DFT results

We ran r²SCAN+U on MgMnF4 (Cmmm, orthorhombic) and found that its heat of formation is -3.39 eV atom⁻¹. We ran r²SCAN on AgPO3 (P2_1/c, monoclinic) and found that its B/G is 3.06, its P-wave velocity V_P is 3.88 km s⁻¹, its v_t is 1.85 km s⁻¹, its average sound speed v_avg is 2.08 km s⁻¹, its Debye temperature is 263 K and its κ_ph,min is 0.76 W m⁻¹ K⁻¹. We ran r²SCAN+U+rVV10 on Rb2CrI2Cl2 (Cmce, orthorhombic) and found that its 4p-projected electron count per Rb site in the occupied bands is 6.0, its centre of gravity of the occupied Rb 4p states with respect to the top of the valence band is -10.54 eV, its 3d-projected electron count per Cr site in the occupied bands is 4.7, its centre of gravity of the occupied Cr 3d states with respect to the top of the valence band is -1.78 eV, its 5p-projected electron count per I site in the occupied bands is 5.6 and its centre of gravity of the occupied I 5p states with respect to the top of the valence band is -1.92 eV. We ran r²SCAN+rVV10 on Ag4GeTe3 (Cc, monoclinic) and found that its electron effective mass m* along a direction tilted 3° from the reciprocal axis a* is 0.38 m_e, its electron effective mass in a direction tilted 3 degrees from the c axis is 0.98 m_e and its effective mass of electrons along the crystallographic b axis is 1.5 m_e. When SrGaAsO (P6_3mc, hexagonal) is calculated with r²SCAN, the ∂E_g/∂p is 84.4 meV/GPa, the calculated change in band gap per unit volumetric strain is -5.40 eV, the calculated volume deformation potential of the minimum direct band gap is -5.40 eV and the hydrostatic bulk modulus is 64.0 GPa. We ran r²SCAN+rVV10 on TlAuUTe3 (P2_1/m, monoclinic) and found that its mean atomic volume is 32.5 A^3/atom. When YMgTl (P-62m, hexagonal) is calculated with r²SCAN, the 4d-projected electron count per Y site in the occupied bands is 2.1, the DOS-weighted average of E − E_F over occupied Y 4d states is -2.01 eV, the 6s-projected electron count per Tl site in the occupied bands is 1.4, the DOS-weighted average of E − E_F over occupied Tl 6s states is -7.50 eV, the 6p-projected electron count per Tl site in the occupied bands is 3.2 and the DOS-weighted average of E − E_F over occupied Tl 6p states is -2.13 eV. We ran r²SCAN on Ti3AuC (Pm-3m, cubic) and found that its R(450 nm) is 43 %, its R(550 nm) is 53 %, its R(633 nm) is 56 % and its R(650 nm) is 55 %.